DFT results

We ran ωB97X-D3(BJ) on gaseous LaEt2(NH2)⁺ (doublet, cation of: amidodiethyllanthanum) and found that its highest Hirshfeld spin population on one ethyl ligand is 0.87 and its Hirshfeld spin population on the NH2 ligand is 0.01.